| formula | theory | remark | result |
|---|---|---|---|
| non-crystalline Sn–In–Ga–O (13.8 at.% Sn, 12.7 at.% In, 10.8 at.% Ga and 62.8 at.% O) | r2SCAN+rVV10 | a learned potential made the glass | mass density ρ_m 6.409 g cm⁻³; Young's modulus (Y) 123 GPa; mean coordination of the cations 5.51; mean bond length 2.058 Å; energy of formation ΔE_f -1.83 eV/atom |
| non-crystalline Hf–Al–Zr–O (18.5 at.% Hf, 9.4 at.% Al, 7 at.% Zr and 65.1 at.% O) | r2SCAN+rVV10 | a learned potential made the glass | mass density ρ_m 7.287 g cm⁻³; Young's modulus (Y) 151 GPa; mean coordination of the cations 6.00; mean bond length 2.050 Å; energy of formation ΔE_f -3.58 eV/atom |
| amorphous La59Hf29Al12 oxide | r2SCAN+rVV10 | a learned potential made the glass | mass density ρ_m 6.828 g cm⁻³; Young's modulus (Y) 101 GPa; mean coordination of the cations 6.30; mean bond length 2.321 Å; energy of formation ΔE_f -3.70 eV/atom |
| amorphous Ge32Sb29Te29Se10 | r2SCAN+rVV10 | a learned potential made the glass | mass density ρ_m 5.626 g cm⁻³; Young's modulus (Y) 30.1 GPa; CN_avg 3.02; mean bond length 2.709 Å; energy of formation ΔE_f 0.0454 eV/atom |
| non-crystalline Si–Al–Ca–O–N (25.8 at.% Si, 9.1 at.% Al, 6.6 at.% Ca, 31.6 at.% O and 26.9 at.% N) | r2SCAN+rVV10 | a learned potential made the glass | mass density ρ_m 2.943 g cm⁻³; Young's modulus (Y) 153 GPa; mean coordination of the cations 4.49; mean bond length 1.905 Å; energy of formation ΔE_f -2.18 eV/atom |
| non-crystalline Bi–Nb–Te–O (8.4 at.% Bi, 6.4 at.% Nb, 18.9 at.% Te and 66.3 at.% O) | r2SCAN+rVV10 | a learned potential made the glass | mass density ρ_m 6.084 g cm⁻³; Young's modulus (Y) 46.5 GPa; mean coordination of the cations 4.75; mean bond length 2.083 Å; energy of formation ΔE_f -1.56 eV/atom |
| amorphous Al50Mg40Si10 oxide | r2SCAN+rVV10 | a learned potential made the glass | mass density ρ_m 2.967 g cm⁻³; Young's modulus (Y) 122 GPa; mean coordination of the cations 4.51; mean bond length 1.877 Å; energy of formation ΔE_f -3.10 eV/atom |
| amorphous Zr47Ni28P25 | r²SCAN | a learned potential made the glass | mass density ρ_m 6.645 g cm⁻³; CN_avg 11.4; mean bond length 2.853 Å; energy of formation ΔE_f -0.831 eV/atom |
| a-Co6TiZrB2 | r²SCAN | a learned potential made the glass | mass density ρ_m 7.549 g cm⁻³; CN_avg 11.9; mean bond length 2.511 Å; energy of formation ΔE_f -0.151 eV/atom |
| non-crystalline B–Na–Si–O (17 at.% B, 12.8 at.% Na, 12.8 at.% Si and 57.4 at.% O) | r2SCAN+rVV10 | a learned potential made the glass | mass density ρ_m 2.230 g cm⁻³; Young's modulus (Y) 41.8 GPa; mean coordination of the cations 4.03; mean bond length 1.858 Å; energy of formation ΔE_f -2.62 eV/atom |
| non-crystalline Ta–Zr–O (17.1 at.% Ta, 13.4 at.% Zr and 69.5 at.% O) | r2SCAN+rVV10 | a learned potential made the glass | mass density ρ_m 7.058 g cm⁻³; Young's modulus (Y) 113 GPa; mean coordination of the cations 6.17; mean bond length 2.052 Å; energy of formation ΔE_f -3.29 eV/atom |
| non-crystalline Al–Si–O (23.9 at.% Al, 13.4 at.% Si and 62.7 at.% O) | r2SCAN+rVV10 | a learned potential made the glass | mass density ρ_m 2.817 g cm⁻³; Young's modulus (Y) 112 GPa; mean coordination of the cations 4.30; mean bond length 1.741 Å; energy of formation ΔE_f -3.09 eV/atom |